A (101)-oriented surface of Cu-Ag compound Cu27Ag13 in P1 was studied in r²SCAN, where its surface energy equals 1.36 J/m^2.

Within r²SCAN, a (0001)-oriented surface of Ba-Sr-Pb compound BaSrPb6 in R3m is found to have a surface energy of 0.39 J/m^2.

Within r²SCAN, a (111)-oriented surface of indium germanate in Fd-3m (remark: may be polar) is found to have a surface energy of 1.65 J/m^2.

Within r²SCAN, a (110)-oriented surface of zircon-type ZrSiO4 is found to have a surface energy of 1.41 J/m^2.

Within r²SCAN, the (001) surface of ZrCuGeSi in P4/nmm is found to have a surface energy of 1.32 J/m^2.

Within r²SCAN+rVV10, a (11-20)-oriented surface of Ga1 P1 S1 Zn1 in R3m is found to have a surface energy of 0.87 J/m^2.

A (10-14)-oriented surface of magnesium zirconate in R-3 was studied in r²SCAN, where its surface energy equals 1.12 J/m^2.

The (001) surface of Hf3SnO8 in P1 was studied in r²SCAN, where its surface energy equals 1.49 J/m^2.